| compound | space group | system | functional | remark | result |
|---|---|---|---|---|---|
| 4H-SiC | P63mc | W on Si's site, 4H polytype, quasi-cubic (k) Si site, neutral, 2 unpaired electrons, averaged over directions | PBEsol (partly with r2SCAN force constants) + T-matrix and Boltzmann transport | the same calculation in r2SCAN missed its lab check; leaves out scattering by the defect's spin or reorientation; from a small supercell, whose images affect the defect strongly | lattice thermal conductivity at 300 K (1e17 defects/cm³) 418 W/(m K); lattice thermal conductivity at 300 K (1e18 defects/cm³) 381 W/(m K); lattice thermal conductivity at 300 K (1e19 defects/cm³) 281 W/(m K); lattice thermal conductivity at 300 K (1e20 defects/cm³) 125 W/(m K) |
| β-phase Ga2O3 (C2/m) doped on Ga sites to Hf/(Hf + Ga) = 2.5 at.% (9.5×10²⁰ Hf atoms/cm³) | - | neutral dopants periodically arranged on sites with 6-fold oxygen coordination, undoped lattice constants from r2SCAN, SOC omitted | LAK on r2SCAN geometries | not checked against measurements | dopant scattering potential for electrons (rms matrix element times cell volume, between states 0.67 Å⁻¹ apart and 1.19 eV from the band edge) 15 eV Å³ |
| wurtzite-structure Zn0.67Mg0.33O with 2.08% cation-site occupancy by germanium and 2.08% charge-compensating metal-site vacancies | - | zero external stress, single Zn30Mg16GeO48 SQS cell, lowest-lying free (unconstrained) switching path found, 48-f.u. cell | r2SCAN+rVV10 | - | volume per cation site (at the transition state) 22.55 Å³; c/a ratio (at the transition state) 1.347; computed band gap (at the transition state) 1.89 eV |
| the reaction NH3* + F* → NH2* + HF* on W(110) | - | - | rev-vdW-DF2 | this method missed its lab check; a lower minimum lies just before the saddle | activation barrier from the separately adsorbed reactants 1.03 eV |